DFT results

At the HSE06 ΔSCF on r2SCAN+rVV10 geometries level, a C atom (bonded to 2 H, N and C; C-N 1.46 Å, C-C 1.52 Å; one of 3 alike) of intact adsorbed Hf(NEtMe)4 on SiO$_2$ (amorphous, 4.1 surface OH per nm²) (at a coverage of 0.69/nm²) (remark: not checked against measurements; one small patch, and a learned potential made the glass; the surface is metastable, as it has a lower form; at best metastable, as a reacted form is lower) shows an E$_B$(C 1s) − E$_B$(C 1s of C bonded to 2 H, N and C in gas-phase Hf(NEtMe)4) of 0.06 eV.
According to PBEsol on r2SCAN+rVV10 geometries, perovskite SrTiO3 with 6 Ca for Sr in 8 formula units (one quasi-random cell, stress-free, space group P42mc, pseudocubic axes a ≤ b ≤ c) (remark: this method missed its lab check) has an a-axis high-frequency permittivity ε$_∞$ of 6.09, a high-frequency relative permittivity ε$_∞$ in the b direction of 6.09 and a c-axis electronic dielectric constant of 5.69.
At the PBE0-D3(BJ) level, gaseous PdMe2(tmeda) (tmeda: tetramethylethylenediamine) shows a Pd-C internuclear separation (center-ligand) of 2.015 Å, a Pd-N internuclear separation (center-ligand) of 2.245 Å, an intrinsic atomic orbital (IAO) charge of the central Pd atom of 0.42 e and a Bader charge of the central Pd atom of 0.33 e.
At the r2SCAN level, an interstitial O$_2$ molecule in a-InZnO with In:Zn = 1:1 (at a site beside a void where it rests at charge 0 as a triplet O2 molecule, with O bonded to Zn at 2.39 Å, and O bonded to Zn at 2.46 Å, Fermi level at the conduction band minimum, against O2 gas) (remark: a learned potential made the glass; not checked against measurements, and a related check on crystals missed; without dispersion; one site in one model; includes a lasting rearrangement of the glass) shows a defect formation energy E^f[X^q] for q = -2 of 0.36 eV.
According to PBE0-D3(BJ), the gas-phase reaction [WH5]2 → 2 WH5 (remark: not checked against measurements) has an enthalpy of dissociation at 298 K of 375.7 kJ/mol and an entropy of reaction at 298 K and 1 bar of 198 J/(mol K).
At the rev-vdW-DF2 level, the SiCl adsorbate layer on the Si termination of C49-TiSi$_2$(021) (axis convention a < c < b) (lateral cell area: 1.36 nm²) shows a φ (coverage 8.8 nm⁻²) of 5.41 eV, a Δq$_{Bader}$ per adsorbate (mean, negative for electron gain) at 8.8 nm⁻² of -0.16 e, a φ (coverage 11.1 nm⁻²) of 5.74 eV and a Δq$_{Bader}$ per adsorbate (mean, negative for electron gain) at 11.1 nm⁻² of -0.06 e.
According to LAK + defect scattering theory, interstitial C in Cu3Al (Pmmn) (with the a axis shorter than b) (remark: not checked against measurements) has a Tr(Δρ$_0$)/(3c) (c → 0) of 12.1 μΩ cm per at.%.
According to DD-RSH-CAM, P at the O position in rutile tin dioxide (No. 136) (remark: this charge state isn't settled) has a nearest-neighbour P–O distance, charge state +5 of 1.58 Å, a P dopant offset from the lattice site at q = +5 of 1.69 Å, a nearest-neighbour P–O distance, charge state +3 of 1.63 Å, a P dopant offset from the lattice site at q = +3 of 1.39 Å, a nearest-neighbour P–O distance, charge state +1 of 1.67 Å and a P dopant offset from the lattice site at q = +1 of 0.91 Å.
According to rev-vdW-DF2, the reaction SiCl2OC(CH3)(CHC(CH3)(O))* → acac* + SiCl2* on Co/Si-terminated CoSi(100) (acac: acetylacetonate) (remark: not checked against measurements) has a ΔE of reaction with adsorbates at infinite separation of 0.63 eV.
According to r2SCAN+rVV10, the reaction Al-O + H2O → Al-OH + H-O of one molecule with one Al-O bond in Al$_3$O$_3$N glass (one bond picked for low TS energy, r = 1.85 Å, attacked Al coordination: 4 O + 1 N, leaving O coordination: 3 Al (132°, 139° to the bond)) (remark: a learned potential made the glass; other bonds change too) has a zero-point energy correction to the pre-reaction complex energy (relative to the free gas and the empty glass) of 0.15 eV and a zero-point energy correction to the reaction energy (relative to the free gas and the empty glass) of 0.16 eV.
According to DD-r2SCAN, Se at the O position in α-aluminum oxide (No. 167) (spin-polarized, total moment 1 μB at charge state +3 and 0 μB at charge state +2, not the lowest-energy structure but a metastable one at charge state +3) (remark: one charge is never the lowest (negative U); such values missed their lab check) has an E$_{rel}$ (q = +3, from the q = +2 geometry) of 1.41 eV, a Huang–Rhys factor on the q = +3 potential energy surface, starting from the q = +2 structure of 31, an effective vibrational quantum ħΩ at charge +3 along the generalized coordinate Q between charge states +3 and +2 of 37 meV, an E$_{rel}$ (q = +2, from the q = +3 geometry) of 1.73 eV, a Huang–Rhys factor on the q = +2 potential energy surface, starting from the q = +3 structure of 36 and an effective vibrational quantum ħΩ at charge +2 along the generalized coordinate Q between charge states +3 and +2 of 41 meV.
At the vdW-DF2 level, SiMe2Cl2 adsorbed on bare NiAl(110) (1.08 intact molecules per nm²) (remark: the same calculation in r2SCAN+rVV10 missed its lab check; at best metastable, as a reacted form is lower in r2SCAN+rVV10) shows an E$_{ads}$ (negative for stable adsorption) of -0.38 eV.